{"formula": "bare TiN(100) against amorphous SiO2 terminated by 4.1 OH per nm²", "case": "initial uptake of tricarbonyl(cycloheptatriene)molybdenum after the inhibitor acetic acid (100 Pa; a layer with a one-molecule gap in each cell wherever it stays), precursor pressure at the surface 10 Pa", "xc": "transition-state theory on r2SCAN+rVV10 (no better than guessing on published processes)", "remark": "this method missed its lab check on sticking probabilities; first steps on ideal surfaces, not a film's selectivity; one patch of a glass that a learned potential made; the limits are for a further step that takes 1 s or no time; the slab has a lower form; this approach missed its lab check on selectivity; uptake on SiO2 may be too high; uptake on TiN(100) is rough", "lower-bound estimate of the decadic logarithm of the uptake-rate ratio of TiN(100) to SiO2 at 150 °C": -5.3, "lower-bound estimate of the decadic logarithm of the uptake-rate ratio of TiN(100) to SiO2 at 250 °C": -6.8, "upper limit of the common logarithm of the ratio of the uptake rate on the (100) surface of TiN to that on SiO2 at 150 °C": 9.9, "upper limit of the common logarithm of the ratio of the uptake rate on the (100) surface of TiN to that on SiO2 at 250 °C": 8.6}